First-principles data

We ran PET-OMat-S (machine-learned potential) on InNi3Sc4 (No. 166) (at the lattice parameters of Sc4Pd3In) and found that its shear modulus (Hill average) is 21.96 GPa, its Young's modulus (Hill average) is 59.05 GPa, its elastic constant C11 is 95.47 GPa, its elastic constant C12 is 56.44 GPa, its elastic constant C13 is 41.37 GPa and its elastic constant C33 is 100.0 GPa.
When Al3La3Ru2 (No. 12) is calculated with PET-OMat-S (machine-learned potential), the shear modulus (Hill average) is 27.51 GPa, the Young's modulus (Hill average) is 71.62 GPa, the Poisson's ratio (Hill average) is 0.301, the longitudinal speed of sound in a polycrystal is 3.996 km/s, the transverse speed of sound in a polycrystal is 2.130 km/s and the elastic Debye temperature is 245.8 K.
When AgAl15Mo3Ni2 (No. 8) is calculated with SevenNet-0 (machine-learned potential), the shear modulus (Hill average) is 18.04 GPa, the Young's modulus (Hill average) is 51.34 GPa, the Poisson's ratio (Hill average) is 0.423, the longitudinal speed of sound in a polycrystal is 5.350 km/s, the transverse speed of sound in a polycrystal is 1.957 km/s and the elastic Debye temperature is 265.9 K.
We ran GGA-PBEsol on Cd4Po2SSe (No. 40) and found that its shear modulus (Hill average) is 12.44 GPa, its Young's modulus (Hill average) is 34.11 GPa, its highest zone-centre vibration of the computed cell is 263.3 cm⁻¹, its energy relative to the I-4 order is 10.42 meV/atom, its Poisson's ratio (Hill average) is 0.371 and its longitudinal speed of sound in a polycrystal is 3.066 km/s.
We ran GGA-PBEsol on L12 CoNi3 (Pm-3m) (remark: doubtful: the cell is unstable against strain in DFT) and found that its shear modulus (Hill average) is 115.5 GPa, its Young's modulus (Hill average) is 298.1 GPa, its elastic constant C11 is 329.8 GPa, its elastic constant C12 is 190.2 GPa, its elastic constant C44 is 161.9 GPa and its Poisson's ratio (Hill average) is 0.290.
We ran PET-MAD-S 1.6 (machine-learned potential) on CHf2N3Zr2 (No. 166) and found that its shear modulus (Hill average) is 142.3 GPa, its Young's modulus (Hill average) is 346.2 GPa, its elastic constant C11 is 389.1 GPa, its elastic constant C12 is 103.6 GPa, its elastic constant C13 is 124.9 GPa and its elastic constant C33 is 347.9 GPa.
When HgInPSe (No. 160) is calculated with SOGGA, the shear modulus (Hill average) is 22.16 GPa, the Young's modulus (Hill average) is 59.28 GPa, the elastic constant C11 is 93.07 GPa, the elastic constant C12 is 42.02 GPa, the elastic constant C13 is 41.62 GPa and the elastic constant C33 is 111.2 GPa.
When Ba4Hf3Se10 (No. 139) is calculated with PET-MAD-S 1.6 (machine-learned potential), the shear modulus (Hill average) is 27.50 GPa, the Young's modulus (Hill average) is 70.93 GPa, the elastic constant C11 is 113.5 GPa, the elastic constant C12 is 27.12 GPa, the elastic constant C13 is 30.68 GPa and the elastic constant C33 is 102.2 GPa.